formula & symmetry & method & remark & highest Γ-point phonon frequency [1/cm] & observed \\
\hline
Fe3Ni2 & C2/m, no. 12 & SevenNet-0 (machine-learned potential) & without LO-TO splitting & 271 & - \\
Cd3Zn2Se4Te & Cm, no. 8 & Stillinger-Weber (force field) & without LO-TO splitting & 314 & - \\
MnFeNi & I4mm & SevenNet-l3i5 (machine-learned potential) & without LO-TO splitting & 354 & - \\
YNbO4 & P2/c, no. 13 & MACE-MPA-0 (machine-learned potential) & without LO-TO splitting & 756 & YNbO4 (M fergusonite (monoclinic), C2/c): highest zone-centre phonon 832 cm⁻¹ (Raman-active modes only, Raman spectroscopy) \\
Mn2Fe3 & Fmmm, no. 69 & PET-OMat-S (machine-learned potential) & without LO-TO splitting & 295 & - \\
ThMn2Ge2 & I4/mmm, no. 139 & PBEsol & without LO-TO splitting & 290 & - \\
Ge2BiSbTe5 & Cm, no. 8 & MACE-MPA-0 (machine-learned potential) & without LO-TO splitting & 156 & - \\
GaVC2 & P63mc, no. 186 & PBEsol & without LO-TO splitting & 834 & - \\